DFT results

## Si(111), with one H on each top Si atom, then modified (added HCl: 3.5 per nm²), recoil ejection of SiCl3 from the surface, kick along the outward normal to the group SiCl3 as a whole, which has 1 Si-Si bond to the surface and whose Si lies 1.10 Å below the highest atom, 1.15 nm² cell at 0 K
r²SCAN results
remark: Bader's method divides the host's own bonds unreliably
Bader charge of the kicked Si (before the kick): 1.90 e
mean Bader charge of the Si bonded to it (before the kick): 0.09 e

## clean Si0.5Ge0.5(100)-p(2×2) surface with buckled dimers, recoil ejection of Si from the surface, kick 25° from the outward normal at a random open azimuth to the Si atom, which has 3 Si-Ge bonds to the surface and lies 0.88 Å below the highest atom, 1.22 nm² cell at 0 K
r²SCAN results
remark: Bader's method divides the host's own bonds unreliably
Bader charge of the kicked Si (before the kick): 0.23 e
mean Bader charge of the Ge bonded to it (before the kick): -0.16 e